Bi₂HgHf₆ (P-62m, No. 189) by PBEsol => density of states within about 0.4 eV of the Fermi energy 0.554 states/eV per atom
InAuPt₂La₃Mg₂ (Amm2, No. 38), neutral Mg_In center, supercell size: 36 atoms by r2SCAN => avg. 1NN radial relaxation around the defect (+ outward, − inward) -0.007 Å, maximum change in position of a host atom 0.080 Å
UWC2 (Pnma), (001) surface, 16.5 Å film by HSE06 => vacuum work function 5.1 eV
MgGa2GeN4 (Amm2) by HSE06 => median energy of optical transitions 8.788 eV
HfTi3Rh4Si4 (Pm) by r2SCAN => S-wave velocity of the polycrystalline material 3.558 km s⁻¹, θ_D from the mean sound velocity 482.4 K
Nb5TaGe4 (P4/m) by LAK => calculated electronic band gap 0.0 eV
AuPd₃YB (P-31m, No. 162) by BEEF-vdW => density of states within about 0.4 eV of the Fermi energy 0.400 states/eV per atom
Cd₂ZnBe₃Se₃Te₃ (P31m, No. 157), (10-10) slab, film thickness 6.1 Å by PBEsol+D3(BJ) => calculated direct band gap 2.117 eV